1. diamond (carbon), Cd substitutional (CdC), charge 0, spin 1, about C3v symmetry, nucleus: Cd with 12 C at 1.89 to 2.57 Å, part of the defect, 1.92 Å from the atom with the most spin: PBEsol on HSE06 geometries (remark: the isotropic part lacks core polarization) isotropic hyperfine parameter a(¹¹¹Cd) 164 MHz, axial hyperfine parameter b of ¹¹¹Cd (defined by A∥ = a + 2b) 64.3 MHz
2. wurtzite gallium(III) nitride, Cd–Li complex (Cd(Ga)–Liᵢ), charge +1, spin 1/2, about Cs symmetry, nucleus: Cd with 4 N at 2.10 to 2.21 Å and 1 Li at 2.40 Å, part of the defect, 2.19 Å from the atom with the most spin: PBEsol on HSE06 geometries (remark: the isotropic part lacks core polarization) isotropic hyperfine parameter a(¹¹¹Cd) 110 MHz, axial hyperfine parameter b of ¹¹¹Cd (defined by A∥ = a + 2b) -24.3 MHz
3. wurtzite aluminum nitride, Cd atom occupying an Al lattice site (CdAl), charge +1, spin 1, about C1 symmetry, nucleus: Cd with 4 N at 2.08 to 2.23 Å, part of the defect, 2.2 Å from the atom with the most spin: r2SCAN on HSE06 geometries (remark: the isotropic part lacks core polarization) isotropic hyperfine parameter a(¹¹¹Cd) 379 MHz, axial hyperfine parameter b of ¹¹¹Cd (defined by A∥ = a + 2b) 21.5 MHz
4. β-Si3N4 [P63/m], Cd on Si's site, charge 0, spin 1, about Cs symmetry, nucleus: Cd with 4 N at 2.03 to 2.13 Å, part of the defect, 2.1 Å from the atom with the most spin: r2SCAN on HSE06 geometries (remark: the isotropic part lacks core polarization) isotropic hyperfine parameter a(¹¹¹Cd) 115 MHz, axial hyperfine parameter b of ¹¹¹Cd (defined by A∥ = a + 2b) -6.40 MHz